## Rh$_{2}$HfAl intermetallic [I4/mmm]
DFT (r2SCAN) results
reflectivity (450 nm): 36 %
reflectivity (550 nm): 44 %
reflectivity (633 nm): 54 %
reflectivity (650 nm): 56 %